Within rev-vdW-DF2, adsorbed Si2Cl6 on Si-terminated Mo3Si(110) carrying 14.8 pre-adsorbed O per nm² (1.35 nm² cell) (remark: the surface itself rearranges; the layer rearranges into a lower form than its reference; the layer has a lower arrangement that the search missed) is found to have a longest Cl-Si bond length within the adsorbate of 2.05 Å and a Si-Si bond length within the adsorbate of 2.34 Å.

SiHCl3 adsorbed on Si-terminated C54-TiSi2(111) precovered with 8.8 CH3 per nm² (1.36 nm² cell) was studied in rev-vdW-DF2 (remark: the surface itself rearranges; may include a further rebuilding of the surface), where its longest Cl-Si bond length within the adsorbate equals 2.05 Å and its Si-H bond length within the adsorbate equals 1.48 Å.

Within rev-vdW-DF2, adsorbed Si2Cl6 on the Si-terminated tetragonal-phase MoSi2(112) slab with a preadsorbed PF3 coverage of 3.2 nm⁻² (1.24 nm² cell) (remark: an adsorbed state may be short-lived) is found to have a longest Cl-Si bond length within the adsorbate of 2.06 Å and a Si-Si bond length within the adsorbate of 2.35 Å.